Calculations on the bond scission of adsorbed CH3C(CH2)NH2 that gives CH3C(CH)NH2* and H* on rhodium (111) with rev-vdW-DF2 (remark: not checked against measurements) yield a reaction energy at infinite separation of the adsorbed species of -0.24 eV. With r²SCAN+rVV10//rev-vdW-DF2, we obtain for the bond scission of adsorbed SiH3F that gives SiH3* and F* on molybdenum (321) (remark: not checked against measurements) a reaction energy at infinite separation of the adsorbed species of -1.03 eV. Calculations on the decomposition of SiHCl2* into SiCl2* and H* over the Mo/Si-terminated (110) facet of MoSi2 in its tetragonal phase with r²SCAN+rVV10//rev-vdW-DF2 (remark: not checked against measurements) yield a reaction energy at infinite separation of the adsorbed species of 0.18 eV. Calculations on the reaction O-H* + HfCl4 → O-HfCl3* + HCl on α-cristobalite SiO2(101) with 4.9 single silanols per nm² (1.63 nm² cell) with r²SCAN+rVV10 (remark: not checked against measurements) yield a ΔE, separated reactants → adsorbed products of -0.81 eV, a net reaction energy with reactants and products at infinite separation of -0.47 eV, a reaction energy from the separated reactants to the separated products, with the surface annealed of -0.61 eV and a product desorption energy of 0.34 eV.